{"compound": "single Pt atom adsorbed at an A-type, square-microfaceted step of Pd(111)", "method": "transition-state theory on r2SCAN+rVV10 with PBEsol's prefactor", "remark": "this method missed its lab check on barriers; the adatom is metastable, as it's lower once it enters or rearranges the surface; the slab's magnetism may be an artefact", "hopping rate per path along the step edge, at its foot, at 25 °C [s⁻¹]": 250, "hopping rate per path along the step edge, at its foot, at 100 °C [s⁻¹]": 26000, "hopping rate per path along the step edge, at its foot, at 250 °C [s⁻¹]": 5.2e+06, "hopping rate per path along the step edge, at its foot, at 400 °C [s⁻¹]": 9.9e+07}
{"compound": "single Au atom adsorbed at a close-packed step of Nb(110)", "method": "transition-state theory on PBEsol", "remark": "the same calculation in r2SCAN+rVV10 missed its lab check on barriers", "hopping rate per path along the step edge, at its foot, at 25 °C [s⁻¹]": 250000, "hopping rate per path along the step edge, at its foot, at 100 °C [s⁻¹]": 5.7e+06, "hopping rate per path along the step edge, at its foot, at 250 °C [s⁻¹]": 2e+08, "hopping rate per path along the step edge, at its foot, at 400 °C [s⁻¹]": 1.5e+09}
{"compound": "one Al adatom at the triangular-microfaceted B step of the Ru(0001) surface", "method": "transition-state theory on RPBE with PBEsol's prefactor", "remark": "the same calculation in r2SCAN+rVV10 missed its lab check on barriers", "hopping rate per path along the step edge, at its foot, at 25 °C [s⁻¹]": 5.7e+07, "hopping rate per path along the step edge, at its foot, at 100 °C [s⁻¹]": 5.1e+08, "hopping rate per path along the step edge, at its foot, at 250 °C [s⁻¹]": 6.2e+09, "hopping rate per path along the step edge, at its foot, at 400 °C [s⁻¹]": 2.5e+10}
{"compound": "one Cu adatom at the triangular-microfaceted B step of the Zn(0001) surface", "method": "transition-state theory on PBEsol with r2SCAN+rVV10's prefactor", "remark": "the same calculation in r2SCAN+rVV10 missed its lab check on barriers", "hopping rate per path along the step edge, at its foot, at 25 °C [s⁻¹]": 2.6e+06, "hopping rate per path along the step edge, at its foot, at 100 °C [s⁻¹]": 4.3e+07, "hopping rate per path along the step edge, at its foot, at 250 °C [s⁻¹]": 1.1e+09, "hopping rate per path along the step edge, at its foot, at 400 °C [s⁻¹]": 6.2e+09}